Simulation summary

Formula  Symmetry  System  Method  Result
AgCu$_{2}$AuSn$_{2}$  I4mm  applied [110]–[001] shear of +3.6%  r2SCAN  D(E) averaged from about 0.2 eV below to about 0.2 eV above E$_{F}$ 0.298 states/eV per atom; energy difference ΔE with respect to the unstrained lattice 1.449 meV atom⁻¹; tangential stress 0.660 GPa
Y$_{3}$TiO  Pm$\bar{3}$m  -  HSE06  net magnetization 0.63 μB per atom
Ta4CN  C2/m  -  PBEsol  speed of sound (longitudinal, polycrystalline) 5.523 km s⁻¹; speed of sound (shear waves, polycrystal) 3.048 km s⁻¹; Debye temperature from elastic constants 425.8 K
In2Ti2O7  C2/m  -  r2SCAN  cell parameter a 6.493 Å; unit cell dimension b 9.065 Å; cell parameter along the c axis 5.208 Å; mass per unit volume 4.822 g/cc; mean distance to the closest neighbouring atom 1.882 Å; cell angle beta (conventional cell) 100.7 deg